First-principles data

DFT-LDA predicts that Rb$_{2}$PtC$_{2}$ (P-3m1) (cell parameters taken from Cs$_{2}$PtC$_{2}$) has a lowest optical-branch frequency at the BZ center (negative for an imaginary mode) of 37.34 1/cm.
PBE0@PBE predicts that ordered In$_{0.5}$Al$_{0.5}$Sb (P3m1) has a theoretical minimum direct energy gap of 1.582 eV.
AM05 gives TaHfSe4 (P2/m) a density of states N(E) averaged over approximately E$_{F}$ ± 0.2 eV of 0.354 states/eV per atom.
DFT-LDA gives a sheet of HfSnS2Se2 (+3% biaxial strain in its plane) a vacuum work function of 6.32 eV.
DFT (PBEsol) gives Co$_{3}$Al$_{5}$ (Pm) ((001) in-plane biaxial strain of -1%) an a of 4.230 Å, a b lattice parameter of 2.736 Å, a c lattice constant of 8.825 Å, a mass density of 5.216 g cm⁻³, a mean distance to the closest neighbouring atom of 2.419 Å and a minimum first-shell distance around Al of 2.364 Å.
DFT (PBE) gives Hg2SSe (P63mc) a lowest optical-branch frequency at the BZ center (negative for an imaginary mode) of 18.21 1/cm.
WC gives NiCu (P-6m2) (remark: doubtful) a density of states N(E) averaged over approximately E$_{F}$ ± 0.2 eV of 0.821 states/eV per atom.
SevenNet-l3i5 (machine-learned potential) gives Ni2GeSi (Pmn21) (+1% biaxial strain in the (001) plane) a ΔE vs. the undeformed cell of 1.152 meV atom⁻¹ and an avg. in-plane stress (+ = tension) of 1.452 GPa.
DFT (PBEsol) predicts that FeCoB (Fmmm) (+1.6% biaxial strain in the (100) plane, other dimensions held) has a mean distance to the closest neighbouring atom of 2.123 Å, a minimum first-shell distance around Co of 2.135 Å and a first-shell Co bond distance (max.) of 2.699 Å.
DFT (PBEsol) predicts that Cd2SeTe (R3m) (remark: without LO-TO splitting) has a highest-frequency Γ mode without LO–TO splitting of 176 1/cm.
PET-MAD-S 1.6 (machine-learned potential) gives MgHgZn3Te5 (R3m) a formation energy of -0.60 eV per atom.
WC predicts that Ba2GeVS6 (P-3m1) has a magnetic moment per atom of 0.10 μB per atom.